With HSE06+BSE, we obtain for WBa$_3$O$_6$ in Fm$\bar{3}$m (P = 10 GPa) a ground-state direct-exciton binding energy of 0.710 eV, an E$_X$ (lowest bright state) of 3.511 eV and a n$_{BSE}$(589 nm) of 2.160.
Calculations on SbPbF$_7$ in P$\bar{1}$ with HSE06+BSE yield a ground-state direct-exciton binding energy of 1.123 eV and a n$_{BSE}$(589 nm) of 1.739.
With HSE06+BSE, we obtain for AuScSr$_2$O$_6$ in Fm$\bar{3}$m (P = 9 GPa) a ground-state direct-exciton binding energy of 0.887 eV and a n$_{BSE}$(589 nm) of 2.377.
Calculations on GaAuNa$_2$F$_6$ in C2/m with HSE06+BSE yield a ground-state direct-exciton binding energy of 3.155 eV.
Experiment gives unstrained MoO3 (Pnma) a refractive index of 2.3. With HSE06+BSE, we obtain for MoO$_3$-II (uniaxial strain ∥ [100]: -3%) a ground-state direct-exciton binding energy of 0.474 eV, an E$_X$ (lowest bright state) of 2.947 eV and a n$_{BSE}$(589 nm) of 2.650.
With HSE06+BSE, we obtain for XeC$_2$O$_4$F$_2$ in C2/m a ground-state direct-exciton binding energy of 4.073 eV.
In the lab, CBr4 (monoclinic, C2/c) at ambient pressure shows a refractive index of 1.713 (at 589 nm, middle principal value). With HSE06+BSE, we obtain for CBr$_4$ in I$\bar{4}$2m (P = 2 GPa) a ground-state direct-exciton binding energy of 1.355 eV and a n$_{BSE}$(589 nm) of 2.096.
With HSE06+BSE, we obtain for RbNa2VO4 in I-42m (on the lattice of KNa2VO4) a ground-state direct-exciton binding energy of 2.699 eV, an E$_X$ (lowest bright state) of 3.314 eV and a n$_{BSE}$(589 nm) of 1.766.